cubic ordered Mg$_{0.25}$Zn$_{0.75}$Se (P-43m, #215), vanadium on the Zn site, ordered phase of the alloy by DD-RSH-CAM => distance from the V atom to its nearest neighbour, Se (charge +1) 2.44 Å, displacement of the V atom from the lattice site (charge +1) 0.01 Å, distance from the V atom to its nearest neighbour, Se (charge 0) 2.55 Å, displacement of the V atom from the lattice site (charge 0) 0.13 Å
monoclinic arsenic triselenide (C2/m, #12), vanadium on the As site, Wyckoff letter i, multiplicity 4, bonded to 6 Se, mean bond length 2.68 Å by r2SCAN+rVV10 => distance from the V atom to its nearest neighbour, Se (charge -2) 2.46 Å, displacement of the V atom from the lattice site (charge -2) 0.22 Å, distance from the V atom to its nearest neighbour, Se (charge -3) 2.57 Å, displacement of the V atom from the lattice site (charge -3) 0.20 Å